1. Bi2Sb2As2Se2Te7, two-dimensional (2D) nanosheet: DFT (PBE) mixing enthalpy ΔH_mix with respect to Bi2Sb4Se2Te7 and Bi2As4Se2Te7 in the same 2D structure 0.426 meV per atom